{"formula": "cubic SnTe", "sg": "P2_13", "xc": "r2SCAN+rVV10", "formation energy [eV/atom]": -0.25, "experiment": "SnTe (Fm-3m): formation enthalpy = -0.315 eV/atom (298 K)"}